Computed values

HSE06 predicts that a K substitutional on Bi in rhombohedral bismuth triselenide (remark: spin-orbit coupling matters here, and is left out; this method missed its lab check) has a transition level ε(0/-2) measured from the VBM of 0.22 eV and a transition level ε(0/-2) measured down from the CBM of 0.61 eV.

PBEsol on r2SCAN geometries gives an extra Pb atom in hydrogenated amorphous silicon nitride (SiN:H) with 20% H (mean over cells' lowest sites) (remark: not checked against measurements; the glass is a bond-switching model; the guest binds to a flaw of the glass in some cells) a transition level ε(+2/0) measured from the VBM of 1.54 eV.

DD-r2SCAN predicts that the complex formed by H at an interstitial site and a Sn substitutional on Hf in baddeleyite-type hafnium dioxide (spin state with total moment 0 μB for defect charge -1 and 1 μB for defect charge -2, metastable form of the defect at charge -1) (remark: one charge is never the lowest (negative U); the pair isn't bound at some charges) has a transition level ε(-1/-2) measured from the VBM of 5.48 eV and a transition level ε(-1/-2) measured down from the CBM of 1.10 eV.

HSE06 predicts that a S substitutional on O in rutile tin(IV) oxide (total magnetic moment 1 μB for q = +5 and 0 μB for q = +4) (remark: one charge is never the lowest (negative U); the same atoms are lower as another defect; it has rearranged away from the named sites; an unsure charge correction) has a transition level ε(+5/+4) measured from the VBM of 0.66 eV and a transition level ε(+5/+4) measured down from the CBM of 2.21 eV.

r2SCAN gives Ir on Ga's site in β-Ga2O3 (C2/m) (on the Ga site with 6 O neighbours at a mean 2.00 Å, net spin 1 μB at charge +1 and 0 μB at charge 0) (remark: this method missed its lab check) a transition level ε(+1/0) measured from the VBM of 1.65 eV and a donor ionization energy (+1/0) of 1.37 eV. As measured, Ga2O3 (C2/m) has a defect level below the conduction band of 2.25 eV (single crystal, for Ir, deep donor, Ir3+/Ir4+, Ga(II) site, optical threshold, photoinduced IR absorption).

r2SCAN predicts that the complex formed by a Ga vacancy and a Ge substitutional on Ga in GaN (gallium mononitride) (total magnetic moment 3 μB for q = +1 and 2 μB for q = 0) (remark: the spin is unsure; this method missed its lab check) has a transition level ε(+1/0) measured from the VBM of 0.44 eV and a donor ionization energy (+1/0) of 1.92 eV.

DD-RSH-CAM predicts that a Rh substitutional on Al in Al3YN4 (Cm) (chemically ordered alloy, 2a site, 4 N neighbors, mean bond length 1.95 Å) (remark: less sure for a partly filled d or f shell) has a transition level ε(+2/+1) measured from the VBM of 1.12 eV, a transition level ε(+2/+1) measured down from the CBM of 3.14 eV, a transition level ε(+1/0) measured from the VBM of 1.49 eV, a donor ionization energy (+1/0) of 2.77 eV, an acceptor ionization energy (0/-1) of 2.30 eV and a transition level ε(0/-1) measured down from the CBM of 1.96 eV.

HSE06 predicts that La on Al's site next to a vacancy of O in alpha-Al2O3 (R-3c) (in its lowest form at each charge) (remark: not checked against measurements) has a transition level ε(+2/+1) measured from the VBM of 4.23 eV, a ∂(ε(+2/+1) − E_VBM)/∂P of -11 meV/GPa and a pressure dependence of the (+2/+1) level depth below E_C, d(E_C − E_T)/dP of 62 meV/GPa.

DD-RSH-CAM gives C at an interstitial site in ordered In0.5Al0.5P (P-4m2) (remark: a lower state may be missing; this method missed its lab check) a transition level ε(+1/0) measured from the VBM of 1.21 eV, a donor ionization energy (+1/0) of 1.16 eV, an acceptor ionization energy (0/-1) of 1.53 eV and a transition level ε(0/-1) measured down from the CBM of 0.85 eV.

HSE06 gives a Nb substitutional on Al in YAG (yttrium aluminium garnet) (Ia-3d) (Wyckoff 16a site, 6-fold coordinated by O, mean neighbour distance 1.92 Å) (remark: less sure for a partly filled d or f shell; a charge may not be stable; the carriers may be the host's own; the host's gap may be too narrow) a transition level ε(-1/-2) measured from the VBM of 6.21 eV and a transition level ε(-1/-2) measured down from the CBM of 0.07 eV.

DD-RSH-CAM gives Mo at an interstitial site in ordered In0.25Al0.75As (P-43m) (ordered alloy) (remark: a lower state may be missing; less sure for a partly filled d or f shell; this method missed its lab check) a transition level ε(+2/+1) measured from the VBM of 0.57 eV, a transition level ε(+2/+1) measured down from the CBM of 1.69 eV, a transition level ε(+1/0) measured from the VBM of 1.16 eV and a donor ionization energy (+1/0) of 1.09 eV.

DD-r2SCAN predicts that a Tc substitutional on Ti in rutile (titanium(IV) oxide) (total magnetic moment 3 μB for q = -2 and 4 μB for q = -3) (remark: depends on the cell's size) has a transition level ε(-2/-3) measured from the VBM of 3.08 eV and a transition level ε(-2/-3) measured down from the CBM of 0.39 eV.

G0W0 from r2SCAN + r2SCAN relaxation energies gives Ru at an interstitial site in bixbyite lanthanum(III) oxide (remark: a lower state may be missing; less sure for a partly filled d or f shell; r2SCAN misplaces the host's 4f levels; the host's gap may be too narrow; not converged with the cell's size; not checked against measurements) a transition level ε(+3/+2) measured from the VBM of 1.92 eV, a transition level ε(+2/+1) measured from the VBM of 3.51 eV and a transition level ε(+1/0) measured from the VBM of 3.82 eV.

r2SCAN+rVV10 + SOC predicts that C_ad on free-standing ML 2H-MoS2 (remark: at one charge the adatom has sunk in, nearly as a split interstitial; the same atoms are lower as another defect; such values missed their lab check) has a transition level ε(+1/0) measured from the VBM of 0.54 eV, a donor ionization energy (+1/0) of 1.19 eV and an ε(+1/0) vs. vacuum of -5.58 eV.

DD-RSH-CAM predicts that an Ir substitutional on In in ordered In0.75Al0.25As (P-43m) (ordered alloy) (remark: spin-orbit coupling matters here, and is left out; less sure for a partly filled d or f shell) has a transition level ε(+1/0) measured from the VBM of 0.47 eV, a donor ionization energy (+1/0) of 0.68 eV, an acceptor ionization energy (0/-1) of 0.97 eV and a transition level ε(0/-1) measured down from the CBM of 0.19 eV.

HSE06 predicts that the complex formed by a Mg vacancy and a Ti substitutional on Mg in MgO (magnesium monoxide) (lowest-energy structure taken separately for each charge) (remark: not checked against measurements) has a transition level ε(-1/-2) measured from the VBM of 5.83 eV, a ∂(ε(-1/-2) − E_VBM)/∂P of 30 meV/GPa and a pressure dependence of the (-1/-2) level depth below E_C, d(E_C − E_T)/dP of 34 meV/GPa.

HSE06 + a hydrogenic model with r2SCAN's band mass predicts that Bi on Pb's site in rock-salt PbSe (Fm-3m) (remark: spin-orbit coupling matters here, and is left out; this method missed its lab check) has a transition level ε(+1/0) measured from the VBM of 0.72 eV and a donor ionization energy (+1/0) of 0.00 eV.

G0W0 from r2SCAN + r2SCAN relaxation energies gives H on P's site in InAl3P4 (P-43m) (an ordered alloy) (remark: a charge may not be stable; the host's gap may be too narrow; not converged with the cell's size; not checked against measurements) a transition level ε(-1/-2) measured from the VBM of 2.46 eV.

DD-RSH-CAM gives C on Zn's site in zinc-blende ZnSe (F-43m) (remark: a charge may not be stable) a transition level ε(+1/0) measured from the VBM of 1.76 eV, a donor ionization energy (+1/0) of 1.32 eV, an acceptor ionization energy (0/-1) of 1.88 eV and a transition level ε(0/-1) measured down from the CBM of 1.20 eV.

r2SCAN with HSE06 band edges predicts that a vanadium substitutional on Al in α-aluminum trifluoride (R-3c) (remark: less sure for a partly filled d or f shell; the host's gap may be too narrow; this method missed its lab check) has a transition level ε(+1/0) measured from the VBM of 3.82 eV, a donor ionization energy (+1/0) of 6.70 eV, an acceptor ionization energy (0/-1) of 7.39 eV and a transition level ε(0/-1) measured down from the CBM of 3.13 eV.

r2SCAN gives S on O's site next to a vacancy of Zn in wurtzite ZnO (P63mc) (in its lowest form at each charge) (remark: not checked against measurements) a transition level ε(0/-2) measured from the VBM of 0.71 eV, a ∂(ε(0/-2) − E_VBM)/∂P of 9 meV/GPa and a pressure dependence of the (0/-2) level depth below E_C, d(E_C − E_T)/dP of 2 meV/GPa.

r2SCAN gives Hf on Al's site next to Zn on Al's site in wurtzite AlN (P63mc) (in its lowest form at each charge) (remark: its two charges lie on unlike sites or axes; not checked against measurements) an acceptor ionization energy (0/-1) of 4.77 eV, a ∂(ε(0/-1) − E_VBM)/∂P of 11 meV/GPa and a pressure dependence of the (0/-1) level depth below E_C, d(E_C − E_T)/dP of 31 meV/GPa.

HSE06 on r2SCAN geometries gives an additional manganese atom in the amorphous HfSiO4 matrix (averaged over cells with only the lowest-energy site of each counted) (remark: not checked against measurements; a learned potential made the glass; charge or spin leaves the guest in some cells; this method may prefer other sites; inside a band) a transition level ε(+4/+3) measured from the VBM of -0.06 eV.

HSE06 predicts that the complex formed by a Sc substitutional on Si and an O substitutional on C in 4H-carborundum (lowest-energy structure taken separately for each charge) (remark: not checked against measurements) has a transition level ε(+1/0) measured from the VBM of 2.49 eV, a ∂(ε(+1/0) − E_VBM)/∂P of 22 meV/GPa and a pressure dependence of the (+1/0) level depth below E_C, d(E_C − E_T)/dP of -20 meV/GPa.